Simulation summary

1. a-InGaZnO4 at a low density of 5.53 g/cm³, In atom (bonded to 6 O at 2.13 to 2.55 Å), pristine structure from quench run 1: r2SCAN meta-GGA (remark: such values missed their lab check, which had only other elements; a learned potential made the glass; the sign means little, as η is near 1) C_Q(¹¹⁵In) 163 MHz, quadrupolar asymmetry 0.90